S (space group Pm-3m) by PBE+D3(BJ) -> incompressibility 93 GPa; vs expt.: S (orthorhombic, Fddd): bulk modulus 7.7 GPa
rhombohedral In2 N4 Sc1 Y1 (space group R-3m, no. 166) by MACE-MPA-0 (machine-learned potential) -> incompressibility 136 GPa
Th2N2BrCl (space group P21/m), +3% biaxial strain in the (001) plane, other dimensions held by PBE0 -> calculated band gap 4.68 eV
tetragonal Bi1 Nb1 O6 Pb2 (space group P4/mmm, no. 123) by DFT (PBEsol) (remark: without LO-TO splitting) -> highest-frequency Γ mode without LO–TO splitting 703 cm-1
tetragonal Ge3 Si2 Sn1 (space group I-4m2, no. 119), +3% biaxial strain in the (001) plane by DFT (PBE) -> mean in-plane stress σ∥ (positive = tensile) 3.086 GPa
beta-MgPd3 (space group Pm-3m, no. 221) by CHGNet 0.3.0 (machine-learned potential) -> shear modulus (VRH average) 23.69 GPa, Young's modulus (Voigt–Reuss–Hill average) 66.84 GPa, C11 139.5 GPa, C12 117.9 GPa, C44 39.78 GPa, polycrystalline Poisson's ratio ν (Hill average) 0.411
CaMg2Bi2 (space group P-3m1), -4.5% uniaxial strain along [11-20], other dimensions held by SevenNet-0 (machine-learned potential) (remark: without LO-TO splitting) -> highest-frequency Γ mode without LO–TO splitting 201 cm-1
tetragonal Sn (tin) (space group I4/mmm, no. 139) by DFT (PBEsol) (remark: without LO-TO splitting) -> highest-frequency Γ mode without LO–TO splitting 197 cm-1; vs expt.: Sn (β-Sn, I41/amd): highest zone-centre phonon 126.6 cm⁻¹ (Γ5 mode, zero-pressure value of fit to pressure data, Raman spectroscopy)
orthorhombic Mg2 S3 Se1 Zn2 (space group Amm2, no. 38), -2% biaxial strain in the (100) plane by DFT (PBE) -> largest S–ligand distance in the first coordination shell 2.462 angstrom, strain perpendicular to the (100) plane 1.656 %
hexagonal B1 Ni6 Tl4 (space group P63/mmc, no. 194) by DFT (PBE) -> V/N 15.7 Å³/atom
NbO2 (space group C2/m) by DFT-LDA -> DOS within ~0.4 eV of EF 0.317 states/eV per atom
GaP (gallium phosphide), on the lattice of AlP by GLLB-SC -> calculated lowest direct bandgap 2.883 eV; vs expt.: unstrained GaP (zincblende, F-43m): smallest direct gap 2.78 eV (300 K, at zone centre)